Computed values

TiGaCl6 [R-3] by HSE06 -> formation energy -1.32 eV/atom
filled beta-cristobalite-type CsTaN2 by optB88-vdW -> formation energy -1.42 eV/atom